compound  space group  system  theory  result
Tl₂LaCa  Fm3̄m, No. 225  -  DFT-PBE  ρ 7.90 g/cm3; ΔE vs. competing phases -6 meV per atom; cohesive energy 2.98 eV per atom; DOS(EF) 0.90 per eV per atom
CuTlCsI₃  Cmcm, No. 63  no spin  r²SCAN+rVV10  ρ 5.40 g/cm3; cohesive energy 2.80 eV per atom